First-principles data

amorphous SiO2 with 4.1 OH per nm², gain peak (mostly the Si-O stretch of O bonded to two Si) in the infrared difference spectrum (after less before, reacting groups only, field normal to the surface, 20 cm-1 line width) of the step O-H* + SiH3(NiPr2) → O-SiH3* + HNiPr2, 1.5 nm² cell by r²SCAN+rVV10 (remark: not checked against measurements; one small patch, and a learned potential made the glass; the product may have lower forms) → height-matched single-line IR intensity gained per simulation cell 120 km/mol
amorphous InGaZnO4 (cooled at 270 K/ps), Zn atom (bonded to 4 O; 3.36 Å from the defect) at an O vacancy holding one H (charge -1; as H on metal; the missing O was bonded to 2 In and 1 Ga; nearest metals Zn at 1.7 Å, In at 2.0 Å, In at 2.5 Å, Zn at 3.0 Å and Ga at 3.5 Å) by r2SCAN meta-GGA (remark: not checked against measurements; a learned potential made the glass; it may ionize in a larger cell; metals trap two of the electrons, and in HSE06 such forms are almost never as stable as charge +1; without the cell's charged background, about 0.2 eV higher per unit of positive charge; with the core hole its sign may differ) → initial-state contribution to the Zn 1s binding energy shift from the average over Zn atoms in the defect-free film -0.29 eV, Zn 1s binding energy shift in the initial-state approximation, relative to the same atom without the defect -0.10 eV